Computed values

## gas-phase ligand exchange Ir(EtCp)(cod) + AlCl3 → Ir(cod)Cl + Al(EtCp)Cl2, cod: 1,5-cyclooctadiene
collision-limit rate theory on r2SCAN-D4//ωB97X-D3(BJ) results
remark: not checked against measurements; no saddle was found, and the real rate may be far lower; one step's saddle wasn't found in DFT
upper-bound log₁₀[k_∞(100 °C)/(cm³ molec⁻¹ s⁻¹)]: -27.5
upper-bound log₁₀[k_∞(200 °C)/(cm³ molec⁻¹ s⁻¹)]: -23.3
upper-bound log₁₀[k_∞(300 °C)/(cm³ molec⁻¹ s⁻¹)]: -20.5
upper-bound log₁₀[k_∞(400 °C)/(cm³ molec⁻¹ s⁻¹)]: -18.6